r2SCAN+rVV10 predicts that CsPd2Cl8 (space group P2/m) has a spectral width of the hyperbolic regime of 1.30 eV and an average imaginary part of the interband relative permittivity (800–2500 nm) of 1.7.
r2SCAN meta-GGA predicts that Y2AgIn8 (space group P4/mmm) has a spectral width of the hyperbolic regime of 0.00 eV and an average imaginary part of the interband relative permittivity (800–2500 nm) of 52.
r2SCAN meta-GGA gives Hf3Rh2Pd (space group Cmmm) a spectral width of the hyperbolic regime of 0.00 eV and an average imaginary part of the interband relative permittivity (800–2500 nm) of 26.
r2SCAN meta-GGA gives Ba2CuIn4Ga3 (space group P-4m2) a spectral width of the hyperbolic regime of 0.00 eV and an average imaginary part of the interband relative permittivity (800–2500 nm) of 30.
r2SCAN meta-GGA predicts that Ba2PtCu (space group P21/m) has a spectral width of the hyperbolic regime of 0.00 eV and an average imaginary part of the interband relative permittivity (800–2500 nm) of 14.
r2SCAN meta-GGA gives Ca4PtAu (space group C2/c) a spectral width of the hyperbolic regime of 0.00 eV and an average imaginary part of the interband relative permittivity (800–2500 nm) of 36.
r2SCAN meta-GGA predicts that CuAl (space group P4/nmm) has a spectral width of the hyperbolic regime of 0.00 eV and an average imaginary part of the interband relative permittivity (800–2500 nm) of 39.
r2SCAN+rVV10 predicts that Ca2In5Bi5 (space group C2/m) has a spectral width of the hyperbolic regime of 0.00 eV and an average imaginary part of the interband relative permittivity (800–2500 nm) of 55.
r2SCAN meta-GGA predicts that La2Pd3ZnSn4 (space group P-4m2) has a spectral width of the hyperbolic regime of 0.00 eV and an average imaginary part of the interband relative permittivity (800–2500 nm) of 24.
r2SCAN meta-GGA predicts that Pd5GeSb (space group P4/mmm) has a spectral width of the hyperbolic regime of 0.00 eV and an average imaginary part of the interband relative permittivity (800–2500 nm) of 43.
r2SCAN meta-GGA predicts that Sc2RhCuIn4 (space group Amm2) has a spectral width of the hyperbolic regime of 0.00 eV and an average imaginary part of the interband relative permittivity (800–2500 nm) of 34.
r2SCAN meta-GGA gives YPt2Al9 (space group I41/amd) a spectral width of the hyperbolic regime of 0.00 eV and an average imaginary part of the interband relative permittivity (800–2500 nm) of 64.
r2SCAN meta-GGA predicts that Ru2GaB2 (space group I4/mmm) has a spectral width of the hyperbolic regime of 1.06 eV and an average imaginary part of the interband relative permittivity (800–2500 nm) of 6.2.
r2SCAN meta-GGA predicts that TaMo10 (space group C2/m) has a spectral width of the hyperbolic regime of 0.00 eV and an average imaginary part of the interband relative permittivity (800–2500 nm) of 28.
r2SCAN meta-GGA gives LaY3Ni8 (space group R3m) a spectral width of the hyperbolic regime of 0.00 eV and an average imaginary part of the interband relative permittivity (800–2500 nm) of 54.
r2SCAN meta-GGA predicts that NiAl2 (space group I4/mmm) has a spectral width of the hyperbolic regime of 0.00 eV and an average imaginary part of the interband relative permittivity (800–2500 nm) of 18.
r2SCAN+rVV10 predicts that La4As2TeS (space group Imma) has a spectral width of the hyperbolic regime of 0.00 eV and an average imaginary part of the interband relative permittivity (800–2500 nm) of 2.4.
r2SCAN meta-GGA predicts that La2YAg6 (space group P6/mmm) has a spectral width of the hyperbolic regime of 0.00 eV and an average imaginary part of the interband relative permittivity (800–2500 nm) of 40.
r2SCAN meta-GGA gives Mg14ZrBi (space group P-6m2) a spectral width of the hyperbolic regime of 0.00 eV and an average imaginary part of the interband relative permittivity (800–2500 nm) of 67.
r2SCAN meta-GGA gives YZnGa (space group Imm2) a spectral width of the hyperbolic regime of 0.00 eV and an average imaginary part of the interband relative permittivity (800–2500 nm) of 19.
r2SCAN meta-GGA predicts that Zr2Ti5Ni2Zn (space group P4/mbm) has a spectral width of the hyperbolic regime of 0.00 eV and an average imaginary part of the interband relative permittivity (800–2500 nm) of 44.
r2SCAN meta-GGA predicts that Sr3Ag9Zn2 (space group Immm) has a spectral width of the hyperbolic regime of 0.00 eV and an average imaginary part of the interband relative permittivity (800–2500 nm) of 45.
r2SCAN meta-GGA predicts that Cs2In7Bi (space group P-4m2) has a spectral width of the hyperbolic regime of 0.00 eV and an average imaginary part of the interband relative permittivity (800–2500 nm) of 24.
r2SCAN meta-GGA predicts that Sc6Pt2Ga (space group Immm) has a spectral width of the hyperbolic regime of 0.00 eV and an average imaginary part of the interband relative permittivity (800–2500 nm) of 38.
r2SCAN meta-GGA predicts that Ca4In5Ga2 (space group P2/m) has a spectral width of the hyperbolic regime of 0.00 eV and an average imaginary part of the interband relative permittivity (800–2500 nm) of 41.
r2SCAN meta-GGA gives CrPtB (space group Cmcm) a spectral width of the hyperbolic regime of 0.00 eV and an average imaginary part of the interband relative permittivity (800–2500 nm) of 60.
r2SCAN meta-GGA gives LaAg5Al2 (space group Immm) a spectral width of the hyperbolic regime of 0.00 eV and an average imaginary part of the interband relative permittivity (800–2500 nm) of 45.
r2SCAN meta-GGA predicts that LaCuSi3 (space group I4mm) has a spectral width of the hyperbolic regime of 0.00 eV and an average imaginary part of the interband relative permittivity (800–2500 nm) of 38.
r2SCAN meta-GGA predicts that VRh6Ir2 (space group C2/m) has a spectral width of the hyperbolic regime of 0.00 eV and an average imaginary part of the interband relative permittivity (800–2500 nm) of 102.
r2SCAN meta-GGA predicts that BaPdAg2Ga4 (space group R-3m) has a spectral width of the hyperbolic regime of 0.00 eV and an average imaginary part of the interband relative permittivity (800–2500 nm) of 30.
r2SCAN+rVV10 gives Ni2PtBi6 (space group P-31m) a spectral width of the hyperbolic regime of 0.00 eV and an average imaginary part of the interband relative permittivity (800–2500 nm) of 57.
r2SCAN meta-GGA predicts that La3MgAl8 (space group R3m) has a spectral width of the hyperbolic regime of 0.00 eV and an average imaginary part of the interband relative permittivity (800–2500 nm) of 60.